Compound; Space group; Case; Functional; Remark; Electron effective mass [m_e]; observed
ZnO; P3m1; +3.6% biaxial strain in the (0001) plane, other dimensions held; r²SCAN+D3(BJ); -; 0.17; unstrained ZnO (wurtzite, P63mc): electron mass 0.28 m_e (isotropic)
CdZn3GeO6; No. 160; -; r²SCAN; doubtful: the gap is so narrow that the bands may be inverted; 0.10; -
InGa3Al2N6; No. 146; -3% (11-20) biaxial strain; r²SCAN; -; 0.23; -
GaAl7P2As6; No. 6; +1% (100) biaxial strain; r²SCAN; -; 0.39; -
ZrNb3O6; No. 148; -; EV93; doubtful; 2.53; -
NiSeO3; No. 62; -3% (001) biaxial strain; PBEsol; "not the ground state; doubtful"; 1.93; -
Zr3Pt4Sb2As2; I-42m; -; r²SCAN; -; 0.29; -
SnGe2SeTe2; No. 71; -; optB88-vdW; doubtful: the gap is so narrow that the bands may be inverted; 0.09; -
C4H6Cl10Si4; No. 2; at 8 GPa; r²SCAN+D3(BJ); -; 0.97; -
Ba2AlSiP; No. 11; -; rSCAN; -; 0.41; -
CaSnZn2O4; No. 25; -; PBEsol; -; 0.60; -
C12H4F4Cl2Se2; No. 2; -; r²SCAN+D3(BJ); doubtful; 5.32; -